Task: estimate the r2SCAN meta-GGA result for AlCu (P-6m2) (on the lattice of TiCu).
Answer: density of states within about 0.2 eV of the Fermi level 0.252 states/eV per atom and mean Fermi velocity 9.692 10⁵ m/s

Q: What does DFT-LDA give for Cr4C3N (Pm-3m) (on the lattice of Nb4C3N)?
A: The density of states within about 0.2 eV of the Fermi level is 0.583 states/eV per atom, the spin polarisation near the Fermi level is 47.48 % and the largest spin moment on one atom is 2.094 μB.